First-principles data

formula  symmetry  system  method  remark  result  observed
B4C2SeS  -  two-dimensional (2D) nanosheet  DFT (PBE)  -  highest Γ-point phonon frequency of the simulation cell 984.8 1/cm  -
scandium iridium arsenide ScIrAs  P31m  neutral vacant As site (VAs) (next to 6 Ir and 3 Sc), 27-site supercell, all Δμ = 0 relative to the elemental phases  PET-MAD-S 1.6 (machine-learned potential)  -  formation energy E_f 0.45 eV  -
Al-Co-Ni compound Al6CoNi2  P-31m  -  PET-OMat-S (machine-learned potential)  -  G_VRH 43.56 GPa; E_VRH 116.0 GPa; highest Γ-point phonon frequency of the simulation cell 349.1 1/cm; ΔH_mix relative to Al2Ni (P-3m1) and Al2Co (P-3m1) 9.081 meV per atom; Poisson's ratio (Voigt–Reuss–Hill average) 0.332; speed of sound (longitudinal, polycrystalline) 6.180 km s⁻¹  -
zinc-blende AlP  -  (110) surface, 5.8 Å thin film  DFT (LDA)  -  surface energy per unit area 1.15 J/m2  -
tantalum nitride TaN  -  film, in (11-20) orientation,, ~9 Å thick, outermost Ta replaced by W  DFT (PBEsol)  -  N(E) within ~0.2 eV of E_F 0.473 states/eV per atom  -
corundum-type In2O3  -  -  PBEsol+D3  -  calculated largest E_g near the Fermi energy 1.011 eV; calculated energy gap between occupied and unoccupied states 1.011 eV  optical gap 3.7 eV (corundum (α))
shandite-type Ni3In2S2  -  -  DFT (r2SCAN)  -  N(E) within ~0.4 eV of E_F 0.442 states/eV per atom  -
Pd-Au-Sn compound PdAuSn8  C222  (010) surface, 11.7 Å thin film  DFT (PBEsol)  doubtful  N(E) within ~0.2 eV of E_F 0.447 states/eV per atom  -